Simulation summary

Compound, Space group, System, Theory, Result
PbCd4Te5, No. 44, -, HSE06, calculated bandgap energy 1.8 eV
Sr2AgCu3P4, No. 21, "point defect Au_Cu (5-fold site), 1 in every 9 substituted", r2SCAN, a-axis length 5.994 Å; cell length b 6.020 Å; lattice constant c 9.949 Å; avg. dopant–NN distance (5 neighbors) 2.557 Å; change in cell volume per atom 1.773 %
YCu2O4, No. 88, -, PBEsol+DMFT, largest long-lived d-shell local moment in the paramagnetic state 0.325 μ_B; maximum instantaneous local moment of a d shell 0.864 μ_B; mass enhancement m*/m 2.114
ordered Zr0.5Ti0.5O2(110), No. 109, 4.7 Å thin film, HSEsol, ionization potential 8.8 eV